First-principles data

4H-silicon carbide, magnesium on the silicon site, 4H polytype, charge +1, spin 3/2, on the quasi-cubic site of Si, about C3v symmetry, nucleus: C with 3 Si at 1.86 Å and 1 Mg at 2.16 Å, with the most spin, mean of 4 alike
functional: PBEsol on HSE06 geometries
¹³C isotropic hyperfine parameter a_iso: 7.51 MHz
dipolar part of the ¹³C hyperfine interaction, (A∥ − A_iso)/2: 9.72 MHz
net unpaired spin inside the atomic Voronoi polyhedron: 0.341 electrons

the gas-phase ion-pair formation e⁻ + PO(OH) → PO⁺ + OH⁻ + e⁻
functional: CCSD(T)//ωB97X-D3(BJ)
remark: not checked against measurements
thermochemical threshold at 0 K: 11.30 eV

clean (10-10) face of GaN, reaction Al(CH3)3(g) → Al(CH3)2* + CH3* (dissociative adsorption; Al(CH3)2 goes to the N atom and CH3 to the Ga atom) at two bonded surface atoms (bare Ga and bare N), slab model with a 1.32 nm² lateral cell
functional: r²SCAN+rVV10
change in the product's energy relative to the separated reactants on including ZPE: 0.08 eV

boron nitride (F-43m, No. 216), stretched along [111], otherwise unconstrained
functional: r²SCAN
min. B-N distance at max. stress (neighbors defined at zero strain): 1.55 Å
length of the longest original B–N bond at the stress maximum: 1.78 Å

aqueous half-reaction [Ru(NH3)2(H2O)4]³⁺ + e⁻ ⇌ [Ru(NH3)2(H2O)4]²⁺
functional: r²SCAN-D4/SMD//B3LYP-D4 with no outer waters and a literature proton hydration energy
remark: the same calculation in ωB97M-V/SMD missed its lab check; the method's mean absolute error on like measurements is 0.26 V
standard-state reduction potential referenced to SHE: 0.24 V

a-Al2O3 with a surface OH coverage of 7.2 per nm², reaction O-H* + MoO2Cl2 → O-MoO2Cl* + HCl at a full inhibitor layer of HCOOH (bound by HCOOH + OH* → CHO2* + H2O; 4.5 per nm²), less one molecule per cell,, 1.11 nm² supercell, gas pressure 10 Pa
functional: transition-state theory on r²SCAN+rVV10
remark: not checked against measurements; an unconfirmed saddle; one patch of a glass that a learned potential made; the slab has a lower form; with estimated vibrations
Arrhenius parameter E_a for the rate constant from the adsorbed state at 400 °C: 1.10 eV
lg(A/s⁻¹) for the forward reaction of the adsorbed reactant, T = 400 °C: 13.2
lg(k/s⁻¹) for the reaction starting from the adsorbed state, 400 °C: 5.0
log10 of the back-reaction rate constant in s⁻¹ at 400 °C: 10.0
decadic logarithm of the reaction probability per incident molecule at 400 °C: -6.6

gaseous WCl5(NHMe2)
functional: PBE0-D3(BJ)
smallest W-Cl interatomic distance, central atom to ligand: 2.253 Å
maximum centre–ligand W–Cl bond distance: 2.329 Å
distance from the central W to the ligand N atom: 2.310 Å
q_IAO of the central W: 1.28 e
Bader charge of the central W atom: 2.38 e

beta-Si3N4 (P63/m), B on Si's site next to C on N's site, in its lowest form at each charge
functional: r²SCAN
remark: not checked against measurements
lowest eigenvalue of the elastic dipole tensor in charge state 0 (positive for lattice expansion): -23.6 eV
second-largest principal component of the elastic dipole tensor for charge state 0 (positive if the defect expands the lattice): -2.0 eV
elastic dipole tensor, max. principal value (q = 0, > 0 for expansion): -0.7 eV

AlN(10-10) passivated with NH2 on Al and H on N, one on each top-layer atom, reaction N-H* + Hf(NEtMe)4 → N-Hf(NEtMe)3* + HNEtMe (first ligand exchange), slab model with a 0.93 nm² lateral cell
functional: r²SCAN+rVV10
remark: not checked against measurements
energy of adsorption before reaction, with negative values for bound states: -1.24 eV
reaction energy from separated reactants to separated products: -0.70 eV
reaction energy at the most stable site found, from separated reactants to separated products: -0.99 eV
reaction energy ΔE, separated reactants → adsorbed products (before desorption): -0.88 eV
energy needed to release the adsorbed product into the gas phase: 0.18 eV

C (Fd-3m), F on C's site, neutral, 1 unpaired electron, 1e20 defects/cm³, 300 K, relaxation-time approximation
functional: PBEsol (partly with r²SCAN force constants) + T-matrix and Boltzmann transport
remark: the same calculation in r2SCAN missed its lab check; leaves out scattering by the defect's spin or reorientation; from a small supercell, whose images affect the defect strongly
50% accumulation frequency of the lattice thermal conductivity: 5.2 THz
phonon mean free path (MFP) at which cumulative κ reaches 50% of the total: 1700 nm

amorphous InGaZnO4 with a low mass density of 4.75 g cm⁻³, In atom (with a share of the trapped electrons; neighbours O at 2.15, 2.18 and 2.19 Å; nearest metal Ga at 2.77 Å; 1.6 Å from the defect) at an O vacancy (charge 0; the missing O was bonded to 1 In and 1 Ga; nearest metals In at 1.6 Å, Ga at 1.6 Å, In at 3.2 Å, Zn at 3.6 Å and Ga at 3.8 Å)
functional: HSE06 on r²SCAN geometries
remark: such values missed their lab check, which had only other elements; a learned potential made the glass
¹¹⁵In quadrupole coupling C_Q (eQV_zz/h): -333 MHz
asymmetry η_Q of the quadrupole coupling tensor: 0.66

amorphous In-Ga-Zn oxide (In:Ga:Zn = 2:3:1), O atom (bonded to 2 In and 1 Ga; 1.64 Å from the defect) at interstitial H (charge -1; as a hydroxyl; nearest metals Zn at 2.5 Å, Ga at 2.6 Å, In at 2.8 Å, In at 2.9 Å and In at 3.0 Å)
functional: HSE06 on r²SCAN geometries
remark: such values missed their lab check; a learned potential made the glass; metals trap two of the electrons, and in HSE06 such forms are almost never as stable as charge +1; includes a lasting rearrangement of the glass
¹⁷O quadrupolar coupling constant C_Q: 3.80 MHz

the gas-phase dissociative electron attachment e⁻ + OsF5 → OsF4⁻ + F
functional: PBE0-D3(BJ)//ωB97X-D3(BJ)
remark: not checked against measurements
thermochemical threshold at 0 K: -0.70 eV

amorphous In-Ga-Zn-O (In:Ga:Zn = 10:1:1), O atom (bonded to 2 In and 1 Ga; 3.69 Å from the defect) at interstitial H (charge +1; as a hydroxyl; nearest metals Zn at 2.4 Å, In at 2.6 Å, Ga at 2.6 Å, In at 2.7 Å and In at 2.8 Å)
functional: HSE06 on r²SCAN geometries
remark: such values missed their lab check; a learned potential made the glass
¹⁷O quadrupolar coupling constant C_Q: 4.57 MHz

C2H2(a) → CHC(a) + H(a) on HfN(100)-Hf/N
functional: harmonic transition-state theory on RPBE//rev-vdW-DF2
log10 of the reactive uptake coefficient per gas-surface collision at T = 300 °C: -0.1

the gas-phase ion-pair formation e⁻ + ZrCl3(dmp) → ZrCl2(dmp)⁺ + Cl⁻ + e⁻, dmp: 3-dimethylaminopropyl
functional: PBE0-D3(BJ)//ωB97X-D3(BJ)
remark: not checked against measurements
thermochemical threshold at 0 K: 6.91 eV